Computed values

Q: What does transition-state theory on rev-vdW-DF2//r2SCAN+rVV10 give for the reaction Hf(NMe2)4 → Hf(NMe2)3* + NMe2* (Hf(NMe2)4 = tetrakis(dimethylamido)hafnium) at a full inhibitor layer of trimethylamine (bound by NMe3 → C3H8N* + ½ H2; 3.2 per nm²), less one molecule per cell, on Ru(0001) (clean surface) (cell footprint 1.57 nm², gas pressure set to 10 Pa) (remark: not checked against measurements; from a constrained structure, not a true saddle; the inhibitors move aside, over an unknown barrier; with estimated vibrations)?
A: The log10 of the surface reaction rate constant relative to the adsorbed state, k in s⁻¹, T = 250 °C is 1.9.

Q: What does transition-state theory on rev-vdW-DF2//r2SCAN+rVV10 give for the reaction Ru(CO)3(tmm·H)* + H2 → RuH(CO)3(tmm·H)* + H* (with that H on an atom that held the fragment) on amorphous SiO2 with 4.1 OH per nm², carrying the product of O-H* + Ru(tmm)(CO)3 → O-Ru(CO)3(tmm·H)* (1.45 nm² cell, gas at 10 Pa) (remark: not checked against measurements; one patch of a glass that a learned potential made; the slab has a lower form; with estimated vibrations)?
A: The log10 of the surface reaction rate constant relative to the adsorbed state, k in s⁻¹, T = 250 °C is -1.1.

Task: estimate the transition-state theory on rev-vdW-DF2//r2SCAN+rVV10 result for the reaction Si-H* + MoCp2H2 → Si-MoH(C5H5)2* + H2 (MoCp2H2 = bis(cyclopentadienyl)dihydridomolybdenum) on Si(100)-(2×1), with one H on each dimer atom (1.18 nm² cell, gas at 10 Pa) (remark: this method missed its lab check on sticking probabilities; with estimated vibrations).
Answer: log10 of the surface reaction rate constant relative to the adsorbed state, k in s⁻¹, T = 250 °C -2.5

Task: estimate the transition-state theory on rev-vdW-DF2//r2SCAN+rVV10 result for the reaction N-[C3H7Cl2Si]* + HfCl4 → N-HfCl3* + [C3H7Cl2Si]Cl at a full inhibitor layer of trichloro(propyl)silane (bound by Si(nPr)Cl3 + H* → SiC3H7Cl2* + HCl; 2.6 per nm²) on a-Si$_3$N$_4$ slab terminated by NH$_2$ (4.3 nm⁻²) and NH (4.3 nm⁻²) (cell footprint 1.16 nm², gas pressure set to 10 Pa) (remark: not checked against measurements; a higher saddle may lie on the way; its edge-sharing tetrahedra may be unusually reactive; one patch of a glass that a learned potential made; the slab has a lower form; with estimated vibrations).
Answer: log10 of the surface reaction rate constant relative to the adsorbed state, k in s⁻¹, T = 250 °C -16.3

Task: estimate the transition-state theory on optB88-vdW//r2SCAN+rVV10 result for the reaction O-[C3H9Si]* + MoF6 → O-MoF5* + [C3H9Si]F at a full inhibitor layer of (dimethylamino)trimethylsilane (bound by SiMe3(NMe2) + H* → SiC3H9* + C2H7N; 2.7 per nm²), less one molecule per cell, on amorphous Al$_2$O$_3$ surface with an OH density of 7.2 nm⁻² (cell footprint 1.11 nm², gas pressure set to 10 Pa) (remark: not checked against measurements; an unconfirmed saddle; one patch of a glass that a learned potential made; the slab has a lower form; with estimated vibrations).
Answer: log10 of the surface reaction rate constant relative to the adsorbed state, k in s⁻¹, T = 400 °C 4.8

Q: What does transition-state theory on optB88-vdW//r2SCAN+rVV10 give for the reaction AlMe3 → AlMe2* + Me* (AlMe3 = trimethylaluminium) at a full inhibitor layer of acetic acid (bound by AcOH → C2H3O2* + ½ H2; 7.4 per nm²), less one molecule per cell, on W(110) (clean surface) (cell footprint 1.48 nm², gas pressure set to 10 Pa) (remark: not checked against measurements; from a constrained structure, not a true saddle; the inhibitors move aside, over an unknown barrier; the true top may be higher; with estimated vibrations)?
A: The log10 of the surface reaction rate constant relative to the adsorbed state, k in s⁻¹, T = 250 °C is -2.1.

Q: What does transition-state theory on rev-vdW-DF2//r2SCAN+rVV10 give for the reaction [C5H4N]* + MoF6 → F* + [C5H4N]MoF5* at a full inhibitor layer of pyridine (bound by pyridine → C5H4N* + ½ H2; 4.5 per nm²) on TiN(100) (clean surface) (cell footprint 1.78 nm², gas pressure set to 10 Pa) (remark: not checked against measurements; each molecule is taken to wait as the bound ion; from a constrained structure, not a true saddle; its electronic state is in doubt; the adsorbed precursor is ionized, so this holds only at about one per cell; the top may be a constrained point on the way into the layer; with estimated vibrations)?
A: The log10 of the surface reaction rate constant relative to the adsorbed state, k in s⁻¹, T = 400 °C is -9.2.

Task: estimate the transition-state theory on HSE06-D3(BJ)//r2SCAN+rVV10 result for the reaction O-[C4H12NSi]* + Hf(NMe2)4 → O-Hf(NMe2)3* + [C4H12NSi]NMe2 (Hf(NMe2)4 = tetrakis(dimethylamido)hafnium) at a full inhibitor layer of bis(dimethylamino)dimethylsilane (bound by SiMe2(NMe2)2 + H* → SiC4H12N* + C2H7N; 1.4 per nm²), less one molecule per cell, on Cu$_2$O(100) slab with 5.6 bridge-bonded OH per nm² (native Cu oxide model) (cell footprint 1.43 nm², gas pressure set to 10 Pa) (remark: not checked against measurements; with estimated vibrations).
Answer: log10 of the surface reaction rate constant relative to the adsorbed state, k in s⁻¹, T = 250 °C -6.2

Q: What does transition-state theory on rev-vdW-DF2//r2SCAN+rVV10 give for the reaction C6H6N* + H2 → aniline + H* at a full inhibitor layer of aniline (bound by aniline + OH* → C6H6N* + H2O; 2.3 per nm²) on hydroxylated m-ZrO$_2$($\bar{1}$11) with 4.5 × 10¹⁴ bridging OH/cm² (cell footprint 1.33 nm², gas pressure set to 10 Pa) (remark: r2SCAN+rVV10 missed its lab check on layers' densities and losses; with estimated vibrations)?
A: The log10 of the surface reaction rate constant relative to the adsorbed state, k in s⁻¹, T = 250 °C is 2.3.

Task: estimate the transition-state theory on optB88-vdW//r2SCAN+rVV10 result for the reaction [C6H17N2Si]* + Ru(EtCp)2 → EtCp* + [C6H17N2Si]Ru(EtCp)* (Ru(EtCp)2 = bis(ethylcyclopentadienyl)ruthenium) at a full inhibitor layer of bis(dimethylamino)dimethylsilane (bound by SiMe2(NMe2)2 → SiC6H17N2* + ½ H2; 2.0 per nm²) on bare Mo(110) (1.54 nm² cell, gas at 10 Pa) (remark: not checked against measurements; from a constrained structure, not a true saddle; with estimated vibrations).
Answer: log10 of the surface reaction rate constant relative to the adsorbed state, k in s⁻¹, T = 250 °C -36.1

Q: What does transition-state theory on optB88-vdW//r2SCAN+rVV10 give for the reaction O-H* + Hf(MeCp)2Me2 → O-Hf(MeCp)Me2* + MeCpH (Hf(MeCp)2Me2 = dimethylbis(methylcyclopentadienyl)hafnium) at a full inhibitor layer of (dimethylamino)trimethylsilane (bound by SiMe3(NMe2) + H* → SiC3H9* + C2H7N; 2.5 per nm²), less one molecule per cell, on amorphous HfO$_2$ surface with an OH density of 6.7 nm⁻² (cell footprint 1.19 nm², gas pressure set to 10 Pa) (remark: not checked against measurements; one patch of a glass that a learned potential made; with estimated vibrations)?
A: The log10 of the surface reaction rate constant relative to the adsorbed state, k in s⁻¹, T = 250 °C is -13.1.

Q: What does transition-state theory on optB88-vdW//r2SCAN+rVV10 give for the reaction Ru(tmm)(CO)3 → Ru(tmm)(CO)2* + CO (Ru(tmm)(CO)3 = tricarbonyl(trimethylenemethane)ruthenium) on amorphous WO$_3$ with 4.1 × 10¹⁴ OH/cm² (model of W native oxide) (cell footprint 1.46 nm², gas pressure set to 10 Pa) (remark: r2SCAN+rVV10 missed its lab check on sticking probabilities; one patch of a glass that a learned potential made; with estimated vibrations)?
A: The log10 of the surface reaction rate constant relative to the adsorbed state, k in s⁻¹, T = 250 °C is -2.2.